{"formula": "monoclinic NiZn2Si2", "sg": "C2/m, No. 12", "xc": "DFT (r2SCAN)", "mean Bader basin volume (Ni) [Å³]": 13.3, "mean Bader basin volume (Zn) [Å³]": 13.0, "mean Bader basin volume (Si) [Å³]": 15.3}